First-principles data

formula & symmetry & system & method & remark & substitutional energy [eV] \\
\hline
Ba4Br6O & P6_3mc & Sr replacing Ba (Sr_Ba) (10-fold site), 1 in 16 & PET-OMat-S (machine-learned potential) & - & 0.24 \\
Ti4CrC2N3 & R3m & F substituting for N (site 1 of 3), 1 in 12 & r2SCAN+rVV10 & doubtful: it includes the strain energy of another functional's geometry & -0.44 \\
chalcopyrite cadmium germanium phosphide & I-42d & Si replacing P (Si_P), 1 in 16 & r2SCAN & - & 1.55 \\
sodium gallate & I-42d & Mg replacing Na (Mg_Na), 1 in 8 & LDA & doubtful: it includes the strain energy of another functional's geometry & 0.17 \\
B8N3P4As & Pmm2 & Al substituting for B (site 1 of 6), 1 in 32 & SCAN+rVV10 & doubtful: it includes the strain energy of another functional's geometry & 0.16 \\
Al2OSc6 & Fm-3m & Se replacing O (Se_O), 1 in 4 & BEEF-vdW & doubtful: it includes the strain energy of another functional's geometry & 5.09 \\
ZrMo2VS8 & Pmm2 & Cl substituting for S (next to 2 Mo and 1 V), 1 in 16 & r2SCAN+rVV10+SOC & - & -0.50 \\
PtV7 & I4/mmm & W replacing vanadium (W_V) (next to 4 Pt and 10 V), 1 in 28 & HSE06 & - & 0.18 \\
L12 Pd3Sn & - & Ca replacing Pd (Ca_Pd), 1 in 24 & r2SCAN & doubtful & 0.08 \\
B1 scandium monosulfide & - & Ta replacing Sc (Ta_Sc), 1 in 16 & r2SCAN & - & 3.74 \\
CGaMo2 MAX phase & P6_3/mmc & Pd replacing Ga (Pd_Ga), 1 in 8 & r2SCAN & - & 0.52 \\
ditantalum silicide & I4/mcm & Pb replacing Si (Pb_Si), 1 in 8 & BEEF-vdW & doubtful: it includes the strain energy of another functional's geometry & 5.03 \\